DFT results

NbWTa₂Te₈ in Pmm2, no. 25
functional: r2SCAN+rVV10
ΔH_f: -0.34 eV/atom

ordered Mg₀.₅Hg₀.₅O in Pmmn, no. 59
functional: revTPSS
remark: doubtful: it includes the strain energy of another functional's geometry
ΔH_f: -1.41 eV/atom

Mg2Zn3Se2O3 in P1
functional: HSE06 hybrid DFT
ΔH_f: -1.52 eV/atom

Zn₃AsCl₂Br in Pm, no. 6
functional: MACE-MPA-0 (machine-learned potential)
ΔH_f: -0.82 eV/atom

LaBrClI in P1̄, no. 2
functional: r2SCAN meta-GGA
ΔH_f: -2.39 eV/atom

Li₃MoO₃H₃ in R3, no. 146
functional: vdW-DF
ΔH_f: -1.40 eV/atom

WMo₂O₈ in C2/m, no. 12
functional: HSE06 hybrid DFT
remark: doubtful: it includes the strain energy of another functional's geometry
ΔH_f: -1.91 eV/atom

CaPdAgSi2 in I-4m2
functional: PET-OMat-S (machine-learned potential)
ΔH_f: -0.52 eV/atom

CoPtV₂Si₄ in Pm, no. 6
functional: DFT (PBEsol)
ΔH_f: -0.47 eV/atom

Hg3Zn2Se5 in R3m
functional: GAM
ΔH_f: -0.23 eV/atom

Cs₂Rb₂Au₂PAs in Pm, no. 6
functional: DFT-LDA
remark: doubtful: it includes the strain energy of another functional's geometry
ΔH_f: -0.53 eV/atom

Au₇Ag₂In₂ in Immm, no. 71
functional: DFT (PBEsol)
ΔH_f: -0.11 eV/atom